## β-Si3N4(0001) with 6.0 NH2 and 6.0 NH per nm², Si atom (in Cl2HSi; bonded to H and 2 Cl, and to N of the surface) of the adsorbed product of the step N-H* + SiHCl3 → N-SiHCl2* + HCl, coverage 0.67 per nm²
PBEsol ΔSCF on r2SCAN+rVV10 geometries results
remark: its lab check passed, but had no case like this; the product may have lower forms
Si 2p3/2 binding energy (referenced to the vacuum level of the adsorbate-free surface, calibrated to one measured line): 106.48 eV
XPS chemical shift of Si 2p3/2 from the substrate component: 1.93 eV

## CuAu-I ordered In$_{0.5}$Ga$_{0.5}$As, vacancy-mediated antimony diffusion on the arsenic sublattice, an ordered alloy, path: the lowest for long-range travel, charge +1
DFT-r2SCAN results
remark: a rival form or path lies close; it may have changed its form; not checked against measurements
migration barrier E$_{m}$ (ε$_{biaxial}$ = +2%, (001) plane): 2.689 eV

## Si(100)-2×1:H, with a single H on every dimer atom, inhibitor layer of acetic acid (bound by AcOH + H* → C2H3O2* + H2), 1.18 nm² surface unit cell
ωB97M-V//r2SCAN+rVV10 results
remark: r2SCAN+rVV10 missed its lab check on layers' densities and losses; this layer may not form
reaction energy per additional molecule on increasing the coverage from 0 to 0.8 nm⁻²: -0.74 eV
reaction energy per additional molecule on increasing the coverage from 0.8 to 1.7 nm⁻²: -0.78 eV
reaction energy per additional molecule on increasing the coverage from 1.7 to 2.5 nm⁻²: -0.80 eV
reaction energy per additional molecule on increasing the coverage from 2.5 to 3.4 nm⁻²: -0.84 eV
reaction energy per additional molecule on increasing the coverage from 3.4 to 4.2 nm⁻²: -0.72 eV
reaction energy per additional molecule on increasing the coverage from 4.2 to 5.1 nm⁻²: -0.76 eV

## monoclinic HfO2 (space group P21/c), Zr on Hf's site next to a vacancy of O, on the O site with 3 Hf neighbours at a mean 2.08 Å, net spin 0 μB at charge +2 and 1 μB at charge +1
DFT-r2SCAN results
remark: such energies were too low in their lab check
vertical photoluminescence energy for electron capture at charge +2: 0.68 eV
vertical excitation energy from the defect level to the CBM, initial charge state +1: 2.95 eV

## an O vacancy with added H near the interface of amorphous HfO2 on amorphous InGa3Zn2O8, 0.2 Å into the amorphous HfO2 from interface 1
DFT-HSE06 results
remark: one site in one model; one charge is only metastable; the glass itself may hold the carrier; the passivant doesn't stay bonded at the defect; its depth differs with its charge; this method missed its lab check
E$_{t}$ − E$_{v}$ (+3/+1), a-InGa$_{3}$Zn$_{2}$O$_{8}$: 3.76 eV

## Si0.5Ge0.5(100)-(2×1), with one H on each dimer atom, SiHCl3 adsorbed, 1.22 nm² cell, gas at 10 Pa
transition-state theory on r2SCAN+rVV10 results
remark: not checked against measurements; one random arrangement of the alloy
common logarithm of the fraction of sites occupied by the intact molecule at equilibrium at 250 °C, disregarding reactions: -9.6

## amorphous In-Ga-Zn oxide (In:Ga:Zn = 2:2:1), Ga atom (bonded to 4 O at 1.80 to 1.93 Å), defect-free, quenched sample 4
DFT-r2SCAN results
remark: such values missed their lab check; a learned potential made the glass
NQCC C_Q for Ga-71: 24.2 MHz
quadrupolar asymmetry parameter η$_{Q}$: 0.10

## Re at the [$\bar{1}$11] Σ13 (431) symmetric tilt grain boundary in bcc Mo, areal solute density 1/1.01 nm⁻²
DFT-PBEsol results
remark: only its sign in r2SCAN was checked against measurements
change in Griffith work of interfacial separation per solute atom (Rice-Wang, negative if embrittling), solute kept at the site where cleavage finds it: 0.39 eV